Calculated properties

Ag2 Cd1 Se4 Sn1(001) surface (space group I-4)
functional: r2SCAN+rVV10
remark: may be polar
γ_surf: 0.58 J/m2

Al1 Cu4 Ni7 (space group Pmmm)
functional: r²SCAN
ΔHf: -0.10 eV per atom

Ga2 Ge1 Ni3 (space group P212121)
functional: r²SCAN
shear modulus: 69 GPa
Young's modulus E: 181 GPa

Pd2 Rh6 Te1 Zn6 (space group P-4m2)
functional: r²SCAN
magnetic moment: 0.00 μ_B/atom

Cu1 K1 Se1 (space group P63/mmc)
functional: r²SCAN
shear modulus: 25 GPa
Young's modulus E: 63 GPa

Br1 F1 Ga2 La5 Ni2 Pt1 Si3 (space group R3m)
functional: r2SCAN+rVV10
remark: the magnetic order is undecided
magnetic moment: 0.02 μ_B/atom

Be1 Li1 Pt2 (space group Fm-3m)
functional: r²SCAN
ΔHf: -0.72 eV per atom

MgCu2-type LaAl2(210) surface
functional: r²SCAN
γ_surf: 1.23 J/m2

Ca1 La1 O4 Y1 (space group Pnma)
functional: r²SCAN
ΔHf: -3.57 eV per atom

Al1 Pt1 Sm1(112) surface (space group Pnma)
functional: r²SCAN
electron work function: 3.67 eV

O5 Sc2 Sr2 (space group Ima2)
functional: r²SCAN
ΔHf: -3.47 eV per atom

Zr3InN (space group Cmcm), (130) surface
functional: r2SCAN+rVV10
γ_surf: 1.90 J/m2